[GAM] Ba2CuO2Cl2 (space group I4/mmm), using the Sr2CuO2Cl2 cell parameters: density of states within about 0.2 eV of the Fermi energy = 0.122 states/eV per atom
[MS1] TiSe2 (space group P6_3mc), (0001) in-plane biaxial strain of -3%: density of states within about 0.2 eV of the Fermi energy = 0.272 states/eV per atom
[r²SCAN+D3(BJ)] HfZrSe2Te2 (space group C2/m): V/N = 28.6 Å3/atom
[AM05] Y2Mn2Ga2B (space group C2/m): density of states within about 0.2 eV of the Fermi energy = 0.638 states/eV per atom
[optB88-vdW] Cs2ZnSnTeSe3 (space group Cm) (remark: doubtful: it includes the strain energy of another functional's geometry): formation energy = -0.90 eV per atom
[HSE06] HfSn3S7Se (space group R3m), (0001) in-plane biaxial strain of -0.8%: lattice constant a = 7.386 Å, length of lattice vector c = 18.02 Å, ρ_calc = 4.905 g cm⁻³, mean nearest-neighbour (NN) spacing = 2.567 Å, shortest S nearest-neighbour distance = 2.555 Å, distance from sulfur to the furthest atom in its first coordination sphere = 2.573 Å
[HSE06] PbCd2S3 (space group C2/c): computed band gap Eg = 1.07 eV
[r2SCAN] CdSnAsP (space group Ama2), C2 ordering, 58% unlike pairs: formation energy = -0.16 eV per atom